First-principles data

Task: estimate the revPBE result for chalcopyrite LiInSe2 (I-42d).
Answer: theoretical minimum direct energy gap 1.609 eV
Experiment gives LiInSe2 (Pna21) a band gap of 2.85 eV.

Q: What does DFT (PBEsol) give for orthorhombic WPO₅ (#62) ((001)-plane biaxial strain: +0.5%) (remark: doubtful)?
A: The electronic density of states near the Fermi level (within about 0.4 eV) is 0.367 states/eV per atom.

Task: estimate the DFT (PBE) result for trigonal Ru₅Co (#164) ((0001)-plane biaxial strain: -3%).
Answer: magnetic moment 0.19 μB/atom

Task: estimate the DFT (PBEsol) result for rhombohedral ordered Zr₀.₅Ti₀.₅N (#166) ((0001)-plane biaxial strain: +1%).
Answer: ε⊥ (normal to the (0001) plane) -0.805 %

Q: What does DFT (r2SCAN) give for trigonal ordered Mg₀.₇₅Zn₀.₂₅Se (#156)?
A: The V/N is 25.3 Å^3/atom.

Q: What does DFT-LDA give for β-MoGe2 (I4/mmm) (remark: doubtful: it includes the strain energy of another functional's geometry)?
A: The energy relative to the Pnma phase is 29.94 meV atom⁻¹.

Task: estimate the DFT (r2SCAN) result for WC-type niobium mononitride (#187) (sheared by +3.6% between the [11̄00] and [112̄0] axes) (remark: without LO-TO splitting).
Answer: maximum zone-center phonon frequency (no LO-TO splitting) 536 cm⁻¹

Q: What does PET-OMat-S (machine-learned potential) give for tetragonal K₅Cd₂As₃ (#139)?
A: The formation energy is -0.25 eV/atom.

Task: estimate the r2SCAN+rVV10 result for tetragonal barium monoxide (BaO) (#129) (remark: doubtful).
Answer: hole effective mass mh* harmonically averaged over directions 1.681 m_e

Task: estimate the DFT (PBE) result for hexagonal Mn₃Co₃AsSbP (#174) (P = 7.5 GPa).
Answer: unit cell dimension a 6.082 angstrom, c 3.544 angstrom, calculated density 8.327 g/cm3, mean nearest-neighbour distance 2.312 angstrom, shortest Mn–neighbor distance in the first coordination shell 2.420 angstrom and longest Mn bond length in the first coordination shell 3.040 angstrom

Task: estimate the optB88-vdW result for CsCl-type CoFe.
Answer: formation energy -0.03 eV/atom

Task: estimate the AM05 result for trigonal La₃YO₆ (#156).
Answer: hole effective mass mh* harmonically averaged over directions 2.119 m_e

Task: estimate the PBE+D4 result for a freestanding sheet of AlPN₂ (+1.6% in-plane biaxial strain).
Answer: energy relative to the unstrained structure 8.718 meV atom⁻¹ and avg. in-plane σ2D (tension > 0) 4.724 N/m

Task: estimate the DFT (PBE) result for beta-silver(I) telluride ((001)-plane biaxial strain: +1.5%) (remark: doubtful).
Answer: electronic density of states near the Fermi level (within about 0.4 eV) 0.075 states/eV per atom

Task: estimate the PET-OMAD-S+D3(BJ) (machine-learned potential) result for trigonal ordered InTe₀.₃₇₅Se₀.₃₇₅S₀.₂₅ (#156) (sheared by +3% between the [11̄00] and [0001] axes).
Answer: energy relative to the unstrained structure 0.768 meV atom⁻¹ and shearing stress (τ) 0.298 GPa

Task: estimate the DFT (PBEsol) result for monoclinic Ge₂Sb₂Se₂Te₃ (#8) ((100)-plane biaxial strain: +0.75%).
Answer: longest Se bond length in the first coordination shell 3.282 angstrom and ε⊥ (normal to the (100) plane) -0.203 %